DFT results

Within r2SCAN on HSE06 geometries, Fe_B in cubic boron nitride (charge -1, spin 2, about D2d symmetry, nucleus: B with 4 N at 1.50 to 1.59 Å, 2.6 Å from the atom with the most spin, mean of 8 alike) (remark: in a test radical the isotropic part was over 25% off the all-electron value) is found to have a ¹¹B isotropic HFCC of 0.66 MHz and a b(¹¹B) (A∥ = a + 2b) of 1.23 MHz.
Within DD-PBE0 on HSE06 geometries, B on Al's site next to Zr on Al's site in wurtzite AlN [P63mc] (charge 0, spin 1/2, about C1 symmetry, nucleus: B with 4 N at 1.59 to 1.72 Å, part of the defect, 3.15 Å from the atom with the most spin) is found to have a ¹¹B isotropic HFCC of 32.6 MHz, a b(¹¹B) (A∥ = a + 2b) of 1.92 MHz, a nuclear quadrupole coupling constant of ¹¹B of 0.55 MHz and a ∫(ρ↑ − ρ↓) dV over the atom's Voronoi cell of 0.019 electrons.